DFT results

Q: What does r²SCAN give for Zr2RuRh (P4/mmm)?
A: The distance between the nearest zirconium and ruthenium atoms is 2.83 Å and the distance between the nearest zirconium and rhodium atoms is 2.84 Å.

Q: What does r²SCAN give for W2CoNiP4 (No. 164)?
A: The distance between the nearest cobalt and phosphorus atoms is 2.25 Å, the distance between the nearest nickel and phosphorus atoms is 2.30 Å and the distance between the nearest tungsten and phosphorus atoms is 2.45 Å.

Task: estimate the r²SCAN result for Hf2Rh2Cu2InAl (No. 115).
Answer: distance between the nearest hafnium and rhodium atoms 2.68 Å, distance between the nearest rhodium and aluminum atoms 2.68 Å, distance between the nearest hafnium and copper atoms 2.69 Å and distance between the nearest copper and indium atoms 2.80 Å

Q: What does r²SCAN give for CrNiSi (No. 62)?
A: The distance between the nearest nickel and silicon atoms is 2.25 Å and the distance between the nearest chromium and silicon atoms is 2.54 Å.

Task: estimate the r²SCAN result for Hf6IrGa2 (No. 189).
Answer: distance between the nearest hafnium and iridium atoms 2.65 Å and distance between the nearest hafnium and gallium atoms 2.92 Å

Q: What does r²SCAN give for ScPt3In2 (No. 65)?
A: The distance between the nearest platinum and indium atoms is 2.80 Å and the distance between the nearest scandium and platinum atoms is 2.80 Å.

Task: estimate the r²SCAN result for Cu4Au3Al (No. 123).
Answer: shortest Cu–Cu bond length 2.54 Å, distance between the nearest copper and aluminum atoms 2.56 Å and distance between the nearest copper and gold atoms 2.66 Å

Task: estimate the r²SCAN result for ScTiN (No. 62).
Answer: distance between the nearest titanium and nitrogen atoms 2.06 Å and distance between the nearest scandium and nitrogen atoms 2.19 Å

Task: estimate the r²SCAN result for BaPbGeO4 (No. 19).
Answer: distance between the nearest germanium and oxygen atoms 1.74 Å, distance between the nearest lead and oxygen atoms 2.25 Å and distance between the nearest barium and oxygen atoms 2.63 Å

Q: What does r²SCAN give for Ti5Ta5Nb2 (No. 2)?
A: The distance between the nearest tantalum and niobium atoms is 2.76 Å and the distance between the nearest titanium and niobium atoms is 2.82 Å.

Q: What does r²SCAN give for SrAg2O2 (No. 141)?
A: The distance between the nearest silver and oxygen atoms is 2.09 Å and the distance between the nearest strontium and oxygen atoms is 2.42 Å.

Task: estimate the r²SCAN result for Pd2AgTe (No. 225).
Answer: distance between the nearest palladium and silver atoms 2.84 Å and distance between the nearest palladium and tellurium atoms 2.84 Å

Q: What does r²SCAN give for PdCu5Au2 (No. 139)?
A: The distance between the nearest copper and gold atoms is 2.64 Å, the shortest Cu–Cu bond length is 2.64 Å and the distance between the nearest palladium and copper atoms is 2.64 Å.

Q: What does r²SCAN give for KLiCdH4 (No. 173)?
A: The distance between the nearest cadmium and hydrogen atoms is 1.81 Å, the distance between the nearest lithium and hydrogen atoms is 1.82 Å and the distance between the nearest potassium and hydrogen atoms is 2.83 Å.

Task: estimate the r2SCAN+U result for SrNiF4 (No. 63).
Answer: distance between the nearest nickel and fluorine atoms 1.95 Å and distance between the nearest strontium and fluorine atoms 2.48 Å

Q: What does r²SCAN give for Co7Al12 (P-1)?
A: The distance between the nearest cobalt and aluminum atoms is 2.37 Å.

Task: estimate the r²SCAN result for Ba3PdSn3 (No. 12).
Answer: distance between the nearest palladium and tin atoms 2.68 Å, shortest Sn–Sn bond length 2.97 Å, distance between the nearest barium and palladium atoms 3.47 Å and distance between the nearest barium and tin atoms 3.52 Å

Q: What does r2SCAN+U give for MnInF3 (No. 40)?
A: The distance between the nearest manganese and fluorine atoms is 1.99 Å and the distance between the nearest indium and fluorine atoms is 2.24 Å.

Q: What does r2SCAN+U give for NiCr2Ti3(PO4)6 (P1)?
A: The distance between the nearest phosphorus and oxygen atoms is 1.48 Å, the distance between the nearest titanium and oxygen atoms is 1.86 Å, the distance between the nearest nickel and oxygen atoms is 1.97 Å and the distance between the nearest chromium and oxygen atoms is 2.07 Å.

Task: estimate the r2SCAN+rVV10 result for CsEuInTe3 (Cmcm).
Answer: distance between the nearest indium and tellurium atoms 2.76 Å, distance between the nearest europium and tellurium atoms 3.25 Å and distance between the nearest cesium and tellurium atoms 3.84 Å

Q: What does r2SCAN+rVV10 give for Tl3Zn2Cl2F5 (No. 139)?
A: The distance between the nearest zinc and fluorine atoms is 1.98 Å, the distance between the nearest zinc and chlorine atoms is 2.38 Å and the distance between the nearest thallium and fluorine atoms is 2.89 Å.

Task: estimate the r2SCAN+U+rVV10 result for VTeF2 (P2/c).
Answer: distance between the nearest vanadium and fluorine atoms 2.08 Å and shortest Te–Te bond length 2.92 Å

Task: estimate the r²SCAN result for TiIrBi (F-43m).
Answer: distance between the nearest iridium and bismuth atoms 2.71 Å and distance between the nearest titanium and iridium atoms 2.71 Å

Task: estimate the r2SCAN+U result for Ba2MnO4 (Pnma).
Answer: distance between the nearest manganese and oxygen atoms 1.74 Å and distance between the nearest barium and oxygen atoms 2.63 Å